CsPb2F5 (I4/mmm) | r2SCAN+rVV10 | E_form -2.68 eV atom⁻¹
Ti2Al3, (100)-oriented slab, ~8 Å thick ({110} of the parent cubic lattice), outermost Al replaced by Mg | HISS | E_vac − EF 3.38 eV
Ta4Al3 (P6/mmm), vanadium at the Ta position (8-fold site), site fraction 1/16 | r²SCAN | electronic DOS in a window of about ±0.4 eV centered on the Fermi energy 0.715 states/eV per atom
Ni2CuAl4 (R3m), (11-20) facet, d_slab = 4.1 Å | PBEsol (remark: doubtful: the k-mesh, or the interpolation on it, may be too coarse) | electronic DOS in a window of about ±0.2 eV centered on the Fermi energy 0.614 states/eV per atom
Ni2AuIn2 (P4/mbm) | AM05 | electronic DOS in a window of about ±0.2 eV centered on the Fermi energy 0.536 states/eV per atom
MnB3 (C2/m) | r²SCAN | volume 7.4 Å3/atom
CaYCu2Ge2 (P-3m1), (11-20) facet, d_slab = 6.3 Å | r2SCAN+SOC | calculated Eg 0.00 eV
corundum-type Ti2O3 (R-3c), Cr substituting for Ti, 12.5% Cr | r²SCAN (remark: doubtful: the cells may be in different spin or electronic states, so their differences needn't come from the stated change) | electronic DOS in a window of about ±0.4 eV centered on the Fermi energy 0.434 states/eV per atom
hexagonal CrSi2 | rSCAN | calculated Eg 0.56 eV; vs experiment: band gap = 0.35 eV (C40, single crystal)
cubic CeO2, (111) facet, d_slab = 9.3 Å | MACE-MPA-0 (machine-learned potential) | surface energy σ 0.58 J m-2; vs experiment: CeO2 (Fm-3m): mean surface energy = 0.86 J/m² (surface enthalpy, hydrated surface, averaged over facets, calorimetry on nanoparticles)
SnSb2Te4 (R-3m), Na at the Sn position, site fraction 1/4 | SevenNet-l3i5 (machine-learned potential) (remark: doubtful: it includes the strain energy of another functional's geometry) | ΔE_sub -0.92 eV
MgY2Ga2 (P4/mbm), (100) facet, d_slab = 14.6 Å | r2SCAN+rVV10 | electronic DOS in a window of about ±0.2 eV centered on the Fermi energy 0.722 states/eV per atom